## cesium chromium selenide CsCrSe2 in #166
LDA (VWN) results
highest spin magnetic moment among all atomic sites: 2.897 μB

## intermetallic Hf2W7 in #164
r²SCAN+rVV10 results
DOS near E_F (about ±0.2 eV): 0.698 states/eV per atom

## intermetallic YbCo2Ga2 in #139, -2% biaxial strain in the (001) plane
DFT-r2SCAN results
remark: doubtful: the average over energy may be far from the value at the Fermi level itself, and can even change the other way
DOS near E_F (about ±0.2 eV): 1.861 states/eV per atom

## potassium tin telluride KSnTe2 in #140
DFT-r2SCAN results
cell parameter a: 8.689 Å
unit-cell edge length c: 7.507 Å
D_calc: 4.840 g/cc
mean nearest-neighbour (NN) spacing: 3.130 Å